DFT results

We ran r2SCAN+rVV10 on tetragonal Zr2As(110) surface in P4/nmm, No. 129 and found that its surface energy is 1.74 J/m2.

When the (110) surface of MgCuZn in Imma is calculated with r²SCAN, the surface energy is 1.37 J/m2.

When tetragonal Cu3Nd4Sb8(001) surface in P-42m, No. 111 is calculated with r²SCAN, the surface energy is 0.83 J/m2.

We ran r2SCAN+rVV10 on rhombohedral Ga2Se2S(11-26) surface in R3m, No. 160 and found that its surface energy is 0.43 J/m2.